According to HSE06, monoclinic Ir5PtIn3SnS4 (P2) has a calculated band-gap energy of 0.49 eV. At the HSE06 level, tetragonal ordered Mg0.8Cd0.2O (I4/m) shows a calculated band-gap energy of 4.01 eV. According to DD-RSH-CAM with spin-orbit coupling, tetragonal Zn9O8F2 (P-4m2) has a calculated band-gap energy of 4.21 eV. According to PBEsol, orthorhombic Co3Ge2 (Pnma) has a calculated band-gap energy of 0.00 eV. At the r2SCAN+rVV10 level, Pb3LaMo4O15N (P1) shows a calculated band-gap energy of 2.54 eV. At the HSE06 level, Sr2Cd(PO4)2 (R3) shows a calculated band-gap energy of 4.83 eV. At the HSE06 level, orthorhombic ZnAlAsS (Pca21) shows a calculated band-gap energy of 2.99 eV. According to HSEsol, Ba24IrSb7(BO3)8 (P-3m1) has a calculated band-gap energy of 1.78 eV. According to r2SCAN+U+rVV10, NiVTcO7 (P213) has a calculated band-gap energy of 1.93 eV. At the r2SCANh level, tetragonal Ba23PdMo8O48 (P4/m) shows a calculated band-gap energy of 1.43 eV. According to HSE06+D3, triclinic N2H8ThW6S20Br14 (P-1) has a calculated band-gap energy of 3.01 eV. At the G0W0 with spin-orbit coupling level, monoclinic Ca2YNbO6 (P21/c) shows a calculated band-gap energy of 5.57 eV.